## Y3PaC2H4 [P-3m1]
r²SCAN, from the elastic constants results
longitudinal sound speed of a polycrystal: 5.81 km/s
shear sound speed of a polycrystal: 3.38 km/s
Debye temperature from the elastic constants: 466 K